MoRu₃ (Pmmm) by DFT (PBEsol) → electronic density of states near the Fermi level (within about 0.2 eV) 0.965 states/eV per atom
CoTiSi (P-62m), +1.5% uniaxial strain along [0001], other dimensions held by optB88-vdW → electronic density of states near the Fermi level (within about 0.2 eV) 0.707 states/eV per atom
Pd₂SrAs₂ (I4/mmm) by DFT (PBE) → electronic density of states near the Fermi level (within about 0.2 eV) 0.407 states/eV per atom
B2 MgSc (Pm-3m), -2% uniaxial strain along [110] by DFT-LDA → electronic density of states near the Fermi level (within about 0.2 eV) 1.263 states/eV per atom, ⟨vF⟩ 2.772 10⁵ m/s, strain-induced change in total energy 1.208 meV per atom, longitudinal stress in uniaxial tension (+) or compression (−) -0.906 GPa
SnAgSc₂ (F-43m) by DFT (PBE) → electronic density of states near the Fermi level (within about 0.2 eV) 1.703 states/eV per atom, ⟨vF⟩ 1.418 10⁵ m/s, unscreened plasma energy averaged over polarisation directions 2.614 eV, bulk resistivity × MFP, directional mean 15.28 10⁻¹⁶ Ω m²
NbHf₃N₄ (Pm-3m) by DFT (PBEsol) → electronic density of states near the Fermi level (within about 0.2 eV) 0.388 states/eV per atom
PtNiAl2 (P21) by SCAN (remark: doubtful) → electronic density of states near the Fermi level (within about 0.2 eV) 0.191 states/eV per atom
V₃Nb₃C₄ (P4mm), at 2.5 GPa by SCAN → electronic density of states near the Fermi level (within about 0.2 eV) 0.585 states/eV per atom, spin polarisation of the electronic states near the Fermi level -12.61 %, maximum local spin moment 0.848 μ_B
Ni3PSn2Cl (R3m), -1% uniaxial strain along [11-20] by vdW-DF-C09 → electronic density of states near the Fermi level (within about 0.2 eV) 0.506 states/eV per atom
VCrP8 (C2) by DFT (PBEsol) → electronic density of states near the Fermi level (within about 0.2 eV) 0.304 states/eV per atom
AlBaGe (P-6m2), +1.5% biaxial strain in the (0001) plane by DFT (PBE) → electronic density of states near the Fermi level (within about 0.2 eV) 0.557 states/eV per atom, ⟨vF⟩ 4.621 10⁵ m/s, strain-induced change in total energy 4.228 meV per atom, half-trace of the in-plane stress tensor (compression negative) 1.538 GPa
TaMoS4 (P-6m2) by rVV10 → electronic density of states near the Fermi level (within about 0.2 eV) 0.409 states/eV per atom
TiCrCN (R3m), +2% biaxial strain in the (0001) plane by revPBE (remark: not the ground state) → electronic density of states near the Fermi level (within about 0.2 eV) 0.574 states/eV per atom, ⟨vF⟩ 3.014 10⁵ m/s, spin polarisation of the electronic states near the Fermi level 43.27 %, maximum local spin moment 1.958 μ_B
AlNiRu₂ (Fm-3m), at 6 GPa by DFT (r2SCAN) → electronic density of states near the Fermi level (within about 0.2 eV) 1.053 states/eV per atom, ⟨vF⟩ 2.931 10⁵ m/s
TiTaRu2 (P4/mmm) by DFT (PBE) → electronic density of states near the Fermi level (within about 0.2 eV) 0.775 states/eV per atom, ⟨vF⟩ 3.440 10⁵ m/s
Re₂SeTe₃ (P3m1) by DFT-LDA → electronic density of states near the Fermi level (within about 0.2 eV) 1.035 states/eV per atom, maximum local spin moment 0.000 μ_B
Sr₂AsNbO₆ (P4/mmm) by DFT (PBE) → electronic density of states near the Fermi level (within about 0.2 eV) 0.074 states/eV per atom
GaNaSeTe (P4/mmm), on the lattice of CuGaSeTe by optB86b-vdW → electronic density of states near the Fermi level (within about 0.2 eV) 0.543 states/eV per atom, ⟨vF⟩ 3.865 10⁵ m/s
SnMoTe4 (P3m1) by vdW-DF-C09 → electronic density of states near the Fermi level (within about 0.2 eV) 0.634 states/eV per atom
B2 MgAu (Pm-3m), +3.6% uniaxial strain along [001] by DFT (PBE) → electronic density of states near the Fermi level (within about 0.2 eV) 0.287 states/eV per atom, ⟨vF⟩ 13.36 10⁵ m/s, longitudinal stress in uniaxial tension (+) or compression (−) 1.455 GPa
Cu₃PSb (Pmm2) by r2SCAN+D3(BJ) → electronic density of states near the Fermi level (within about 0.2 eV) 0.337 states/eV per atom
La2Ir2Ga3Sb3 (Cm), +2% biaxial strain in the (001) plane, other dimensions held by vdW-DF-cx → electronic density of states near the Fermi level (within about 0.2 eV) 0.365 states/eV per atom
Al₂CuRh (Fm-3m), +3.38% shear strain between [001] and [110] by optB88-vdW → electronic density of states near the Fermi level (within about 0.2 eV) 0.356 states/eV per atom, ⟨vF⟩ 8.467 10⁵ m/s, strain-induced change in total energy 4.028 meV per atom, shear component of the stress tensor 2.880 GPa
Ge₂Mo₃C₃Sn₂ (P3m1) by DFT (r2SCAN) → electronic density of states near the Fermi level (within about 0.2 eV) 0.490 states/eV per atom